First-principles data

monoclinic hafnia, complex formed by a Sr-on-Hf substitution and an Y-on-Hf substitution by r²SCAN (remark: the host may rearrange around Sr_Hf–Y_Hf(-1)) → metastable trap level E$_{t}$ − E$_{v}$ (2−/−) 1.07 eV